Computed values

V₄O₉ (space group C2/m) / r²SCAN+U and PBEsol+U / optical dielectric constant: 5.02 / lattice contribution to the permittivity ε_latt: 4.37 / n: 2.24 / optical birefringence: 0.240 / reflectivity below the band gap: 0.146 / electronic part of the polarisability (αel): 24.0 Å³ per formula unit
UMnBa₂O₆ (space group Fm3̄m) / r²SCAN+U and HSE06 (remark: has imaginary modes) / optical dielectric constant: 4.43 / n: 2.10 / optical birefringence: 0.000 / reflectivity below the band gap: 0.127 / electronic part of the polarisability (αel): 19.4 Å³ per formula unit / highest polar longitudinal optical phonon frequency: 665 cm^-1
CuAg₂PS₄ (space group I4̄) / r2SCAN / optical dielectric constant: 7.34 / lattice contribution to the permittivity ε_latt: 2.61 / n: 2.71 / optical birefringence: 0.034 / reflectivity below the band gap: 0.212 / electronic part of the polarisability (αel): 25.8 Å³ per formula unit
CdMgS₂ (space group P4̄m2) / HSE06 / optical dielectric constant: 4.39 / n: 2.10 / optical birefringence: 0.010 / reflectivity below the band gap: 0.125 / electronic part of the polarisability (αel): 12.2 Å³ per formula unit
olivine-type GdNaGeO₄ / r²SCAN and HSE06 / optical dielectric constant: 3.00 / lattice contribution to the permittivity ε_latt: 5.74 / n: 1.73 / optical birefringence: 0.045 / reflectivity below the band gap: 0.072 / electronic part of the polarisability (αel): 9.52 Å³ per formula unit
MgH₂S₂O₈ (space group P2₁/c) / r2SCAN / optical dielectric constant: 2.30 / lattice contribution to the permittivity ε_latt: 2.32 / n: 1.52 / optical birefringence: 0.049 / reflectivity below the band gap: 0.042 / electronic part of the polarisability (αel): 10.5 Å³ per formula unit
PSe (space group P21/c) / HSE06 / optical dielectric constant: 5.84 / n: 2.42 / optical birefringence: 0.495 / reflectivity below the band gap: 0.172 / electronic part of the polarisability (αel): 7.77 Å³ per formula unit
MgAl2Te4 (space group I-42m) / HSE06 / optical dielectric constant: 6.33 / n: 2.52 / optical birefringence: 0.071 / reflectivity below the band gap: 0.186 / electronic part of the polarisability (αel): 34.2 Å³ per formula unit
InSb(P2O7)2 (space group Pna21) / HSE06 / optical dielectric constant: 2.68 / n: 1.64 / optical birefringence: 0.008 / reflectivity below the band gap: 0.058 / electronic part of the polarisability (αel): 22.0 Å³ per formula unit
V₂O₅ (space group C2/m) / r²SCAN and r²SCAN+rVV10 / optical dielectric constant: 5.29 / lattice contribution to the permittivity ε_latt: 12.2 / n: 2.30 / optical birefringence: 0.485 / reflectivity below the band gap: 0.155 / electronic part of the polarisability (αel): 12.1 Å³ per formula unit [measured: V2O5 (Pmmn): electronic permittivity 4, refractive index 2.42]
berthierite (FeSb2S4) (space group Pnma) / HSE06 / optical dielectric constant: 9.58 / n: 3.09 / optical birefringence: 0.570 / reflectivity below the band gap: 0.262 / electronic part of the polarisability (αel): 27.7 Å³ per formula unit
FeSi₄As₄ (space group P1) / r2SCAN / optical dielectric constant: 16.1 / lattice contribution to the permittivity ε_latt: 3.08 / n: 4.01 / optical birefringence: 0.231 / reflectivity below the band gap: 0.361 / electronic part of the polarisability (αel): 32.2 Å³ per formula unit
BeCd₃S₄ (space group I4̄2m) / r2SCAN / optical dielectric constant: 5.43 / lattice contribution to the permittivity ε_latt: 3.64 / n: 2.33 / optical birefringence: 0.021 / reflectivity below the band gap: 0.159 / electronic part of the polarisability (αel): 25.1 Å³ per formula unit
kagome-staircase V₂Ni₃O₈ / HSE06 / optical dielectric constant: 4.71 / n: 2.17 / optical birefringence: 0.024 / reflectivity below the band gap: 0.136 / electronic part of the polarisability (αel): 18.3 Å³ per formula unit
Sc2(HPO3)3 (space group P63/m) / HSE06 / optical dielectric constant: 2.51 / n: 1.58 / optical birefringence: 0.038 / reflectivity below the band gap: 0.051 / electronic part of the polarisability (αel): 18.7 Å³ per formula unit
NaLiYb2F8 (space group Cmcm) / r²SCAN and HSE06 / optical dielectric constant: 2.18 / lattice contribution to the permittivity ε_latt: 9.73 / n: 1.48 / optical birefringence: 0.005 / reflectivity below the band gap: 0.037 / electronic part of the polarisability (αel): 9.90 Å³ per formula unit
BaSrO₄ (space group C2/m) / r2SCAN / optical dielectric constant: 3.27 / lattice contribution to the permittivity ε_latt: 13.4 / n: 1.81 / optical birefringence: 0.093 / reflectivity below the band gap: 0.083 / electronic part of the polarisability (αel): 9.60 Å³ per formula unit
Ga₂CoF₉ (space group C2/m) / HSE06 / optical dielectric constant: 2.20 / n: 1.48 / optical birefringence: 0.040 / reflectivity below the band gap: 0.038 / electronic part of the polarisability (αel): 11.0 Å³ per formula unit
Cr₂SrBaO₈ (space group R3̄) / HSE06 / optical dielectric constant: 3.18 / n: 1.78 / optical birefringence: 0.068 / reflectivity below the band gap: 0.079 / electronic part of the polarisability (αel): 18.4 Å³ per formula unit
MnPd2O6 (space group P-31m) / r²SCAN+rVV10 and HSE06 / optical dielectric constant: 7.83 / lattice contribution to the permittivity ε_latt: 4.98 / n: 2.80 / optical birefringence: 1.329 / reflectivity below the band gap: 0.224 / electronic part of the polarisability (αel): 16.3 Å³ per formula unit
FeC₆O₄Cl₂·3H₂O (space group C2/c) / r²SCAN+U+rVV10 and HSE06 / optical dielectric constant: 3.83 / lattice contribution to the permittivity ε_latt: 3.50 / n: 1.96 / optical birefringence: 0.746 / reflectivity below the band gap: 0.105 / electronic part of the polarisability (αel): 26.7 Å³ per formula unit
narsarsukite (TiNa₂Si₄O₁₁) / r2SCAN (remark: has imaginary modes) / optical dielectric constant: 2.94 / n: 1.72 / optical birefringence: 0.199 / reflectivity below the band gap: 0.069 / electronic part of the polarisability (αel): 21.1 Å³ per formula unit / highest polar longitudinal optical phonon frequency: 1169 cm^-1 [measured: refractive index 1.612 (narsarsukite, at 589 nm, tetragonal)]
Cs2As3 (space group Fmmm) / r²SCAN and r²SCAN+rVV10 (remark: has imaginary modes) / optical dielectric constant: 5.07 / n: 2.25 / optical birefringence: 0.265 / reflectivity below the band gap: 0.148 / electronic part of the polarisability (αel): 26.7 Å³ per formula unit / highest polar longitudinal optical phonon frequency: 283 cm^-1
MgCaGe₂O₆ (space group C2/c) / HSE06 / optical dielectric constant: 3.05 / n: 1.75 / optical birefringence: 0.042 / reflectivity below the band gap: 0.074 / electronic part of the polarisability (αel): 11.9 Å³ per formula unit
CoCl₂·H₂O (space group Pna2₁) / HSE06 / optical dielectric constant: 3.01 / n: 1.74 / optical birefringence: 0.076 / reflectivity below the band gap: 0.072 / electronic part of the polarisability (αel): 8.20 Å³ per formula unit
AgSbF₆ (space group Ia3̄) / r2SCAN (remark: has imaginary modes) / optical dielectric constant: 2.42 / n: 1.56 / optical birefringence: 0.000 / reflectivity below the band gap: 0.047 / electronic part of the polarisability (αel): 8.82 Å³ per formula unit / highest polar longitudinal optical phonon frequency: 674 cm^-1
NiAs2O6 (space group P-31m) / HSE06 / optical dielectric constant: 3.84 / n: 1.96 / optical birefringence: 0.141 / reflectivity below the band gap: 0.105 / electronic part of the polarisability (αel): 10.2 Å³ per formula unit
CrMgLa₂O₆ (space group C2/m) / r²SCAN+U and HSE06 / optical dielectric constant: 4.81 / lattice contribution to the permittivity ε_latt: 23.5 / n: 2.19 / optical birefringence: 0.135 / reflectivity below the band gap: 0.140 / electronic part of the polarisability (αel): 15.7 Å³ per formula unit
Ag₂SiS₃ (space group P2₁/c) / r2SCAN / optical dielectric constant: 5.82 / lattice contribution to the permittivity ε_latt: 4.53 / n: 2.41 / optical birefringence: 0.063 / reflectivity below the band gap: 0.171 / electronic part of the polarisability (αel): 19.0 Å³ per formula unit
Pd₃Cs₂S₄ (space group Fmmm) / HSE06 / optical dielectric constant: 5.60 / n: 2.37 / optical birefringence: 0.486 / reflectivity below the band gap: 0.165 / electronic part of the polarisability (αel): 33.7 Å³ per formula unit
AlRhTiMg (space group F4̄3m) / HSE06 / optical dielectric constant: 20.1 / n: 4.48 / optical birefringence: 0.000 / reflectivity below the band gap: 0.403 / electronic part of the polarisability (αel): 12.5 Å³ per formula unit
NaBS₂ (space group R3̄c) / HSE06 / optical dielectric constant: 3.76 / n: 1.94 / optical birefringence: 0.342 / reflectivity below the band gap: 0.102 / electronic part of the polarisability (αel): 9.37 Å³ per formula unit